Q: What does r2SCAN+rVV10 give for the (012) facet of Ba<sub>14</sub>Cu<sub>2</sub>In<sub>4</sub>N<sub>7</sub> (space group P2/m) (outermost layer Ba, subsurface Ba, Ba and BaN)?
A: The WF is 2.42 eV.

Task: estimate the DFT-r2SCAN result for the (001) facet of Ba<sub>2</sub>Cu<sub>3</sub>O<sub>5</sub> (space group Immm) (outermost layer Ba, subsurface O).
Answer: WF 1.77 eV

Task: estimate the DFT-r2SCAN result for the (10-11) surface of NiGaV3Se8 (space group R3m) (ending in Ga over 4 Se).
Answer: WF 5.40 eV

Task: estimate the DFT-r2SCAN result for the (100) facet of Pd<sub>5</sub>AlSi (space group P4/mmm) (outermost layer Pd<sub>3</sub>Si, subsurface Pd<sub>2</sub>Al).
Answer: WF 4.90 eV

Q: What does DFT-r2SCAN give for the (110) facet of ordered ScIn<sub>0.25</sub>Al<sub>0.75</sub> (space group Pmma) (outermost layer Sc<sub>2</sub>Al<sub>2</sub>, subsurface Sc<sub>2</sub>InAl)?
A: The WF is 3.57 eV.

Q: What does DFT-r2SCAN give for the (10-11) facet of FeTa<sub>3</sub>S<sub>6</sub> (space group P6<sub>3</sub>22) (outermost layer S, subsurface Ta, S, S, Ta, S, S, Ta, S and Fe)?
A: The WF is 4.61 eV.

Task: estimate the DFT-r2SCAN result for the (110) facet of V<sub>4</sub>Co<sub>5</sub>Sb<sub>5</sub> (space group I-4) (outermost layer Sb, subsurface Co).
Answer: WF 4.47 eV

Q: What does DFT-r2SCAN give for the (100) facet of VIr<sub>3</sub> (space group Pm-3m) (outermost layer VIr, subsurface 2 Ir)?
A: The WF is 5.15 eV.

Task: estimate the r2SCAN+rVV10 result for the (001) facet of ordered Zr<sub>0.5</sub>Ti<sub>0.5</sub>Te<sub>2</sub> (space group P2/m) (outermost layer 2 Te, subsurface ZrTi).
Answer: WF 5.05 eV

Q: What does DFT-r2SCAN give for the (110) facet of AuBe5-type ZrCu<sub>5</sub> (outermost layer ZrCu<sub>3</sub>, subsurface 2 Cu)?
A: The WF is 3.84 eV.

Task: estimate the DFT-r2SCAN result for the (0001) facet of Ta<sub>6</sub>Zn<sub>7</sub> (space group R-3m) (outermost layer 3 Zn, subsurface Ta).
Answer: WF 4.93 eV

Q: What does DFT-r2SCAN give for the (001) facet of SrAg<sub>2</sub>Si<sub>2</sub> (space group I4/mmm) (outermost layer 2 Ag, subsurface Si)?
A: The WF is 3.58 eV.

Task: estimate the DFT-r2SCAN result for the (110) facet of G-phase Ta<sub>6</sub>Co<sub>16</sub>Si<sub>7</sub> (outermost layer Ta<sub>2</sub>Co<sub>8</sub>Si<sub>3</sub>, subsurface 2 Co).
Answer: WF 4.57 eV

Q: What does DFT-r2SCAN give for the (001) facet of BaHf<sub>2</sub>F<sub>11</sub> (space group Ibam) (outermost layer a half layer of F, subsurface 2 F and Hf<sub>2</sub>F<sub>3</sub>) (remark: The work function lies outside the usual range, so it may be wrong)?
A: The WF is 10.62 eV.

Q: What does DFT-r2SCAN give for the (110) facet of NaCl-type praseodymium monoxide (outermost layer PrO, subsurface PrO)?
A: The WF is 3.01 eV.

Q: What does DFT-r2SCAN give for the (110) facet of Co<sub>2</sub>Ni (space group Cmcm) (outermost layer CoNi, subsurface 2 Co)?
A: The WF is 4.49 eV.